| Formula | Space group | System | Functional | Result |
|---|---|---|---|---|
| Zr₆GeSb | #200 | at the lattice parameters of Nb₆GeSb | optB88-vdW | DOS near EF (about ±0.2 eV) 1.105 states/eV per atom |
| CoIrMo₂ | #123 | - | v2-sregTM | DOS near EF (about ±0.2 eV) 0.566 states/eV per atom; average band velocity magnitude at EF 5.787 10⁵ m/s |
| AuNb₂ | #140 | - | N12-SX | DOS near EF (about ±0.2 eV) 0.550 states/eV per atom |
| GaN₄ | #12 | - | MS1 | DOS near EF (about ±0.2 eV) 0.296 states/eV per atom |